Simulation summary

| Formula | System | Method | Remark | (+1/-1) charge transition level above the VBM of amorphous InGaZnO4 [eV] |
|---|---|---|---|---|
| interstitial H near the interface of amorphous SiO2 on amorphous InGaZnO4 (model 2) | 2.0 Å into the amorphous SiO2 from interface 2, bonded to 1 O at charge +1, bonded to 1 Ga + 1 In at charge -1 | r2SCAN | one site in one model; one charge is only metastable; its depth differs with its charge; the same calculation in HSE06 missed its lab check | 2.51 |